Within r²SCAN, Ca3SiO5 [P63mc] is found to have an E_f of -3.27 eV per atom. In the lab, Ca3SiO5 (phase not stated) shows a formation enthalpy of -688.4 kcal/mol, or -3.317 eV/atom (298 K). Cd3I2 [#70] was studied in r2SCAN+D4, where its E_f equals -0.27 eV per atom. Sc2S3 [#71] was studied in r²SCAN, where its E_f equals -2.18 eV per atom. Experimentally, Sc2S3 (Fddd) has a formation enthalpy of -1171.5 kJ/mol (298 K). Within r²SCAN, Li3PdH2 [#164] is found to have an E_f of -0.43 eV per atom. Within r²SCAN, Sc2NiAs [Amm2] is found to have an E_f of -0.99 eV per atom. YbHg2 [#191] was studied in r²SCAN, where its E_f equals -0.49 eV per atom. Within r2SCAN+rVV10, Gd4O4Se3 [#38] is found to have an E_f of -3.09 eV per atom. YScO3 [Pnma] was studied in PBE0, where its E_f equals -3.72 eV per atom.